When Hf2Nb2Al3 (space group P6/mmm) is calculated with BLYP, the formation energy from the elements is -0.2 eV/atom. We ran DFT (LDA) on tetragonal Au4CuGaAs (space group P4/mmm) (remark: doubtful: it includes the strain energy of another functional's geometry) and found that its formation energy from the elements is 0.1 eV/atom. In experiments on SiO2 (alpha, P3121), the formation enthalpy is -910.94 kJ/mol (298 K). We ran r²SCAN+rVV10 on SiO2 (space group I4/m) (remark: doubtful: it includes the strain energy of another functional's geometry) and found that its formation energy from the elements is -2.9 eV/atom. When MnNiGa (space group P63/mmc) is calculated with DFT (PBEsol), the formation energy from the elements is -0.3 eV/atom. We ran DFT (r2SCAN) on cubic NbNi2 (space group Fd-3m) and found that its formation energy from the elements is -0.2 eV/atom. In the lab, AlB2 (P6/mmm) shows a formation enthalpy of -0.231 eV/atom (298 K). We ran mBEEF on hexagonal AlB2 (space group P6/mmm) and found that its formation energy from the elements is 0.0 eV/atom. When monoclinic Pb2Sn3HgTe6 (space group Cm) is calculated with vdW-DF-cx (remark: doubtful: it includes the strain energy of another functional's geometry), the formation energy from the elements is -0.3 eV/atom. We ran rVV10 on TiSnSe4 (space group C2/m) and found that its formation energy from the elements is -0.6 eV/atom. When orthorhombic Sc2ZrMg (space group Pmm2) is calculated with OFR2, the formation energy from the elements is 0.0 eV/atom. When trigonal BaCaZn2Ag2 (space group P-3m1) is calculated with hybrid DFT (HSE06), the formation energy from the elements is -0.2 eV/atom. We ran r²SCAN+SOC on TiTaNbIr (space group F-43m) and found that its formation energy from the elements is -0.5 eV/atom. When orthorhombic Ti4C3N (space group Cmmm) is calculated with hybrid DFT (HSE06) (remark: doubtful: it includes the strain energy of another functional's geometry), the formation energy from the elements is -1.3 eV/atom. When NiGaSn (space group F-43m) is calculated with WC, the formation energy from the elements is -0.2 eV/atom. When tetragonal Ta2GeSi3 (space group P4mm) is calculated with r²SCAN+SOC, the formation energy from the elements is -0.3 eV/atom. We ran hybrid DFT (HSE06) on hexagonal Zr3C2As (space group P63/mmc) and found that its formation energy from the elements is -1.1 eV/atom. We ran MACE-MPA-0 (machine-learned potential) on tetragonal BaCa2Y (space group P4/mmm) (remark: doubtful: it relaxed to a cell whose proportions differ from the given one's by over 8%) and found that its formation energy from the elements is 0.1 eV/atom.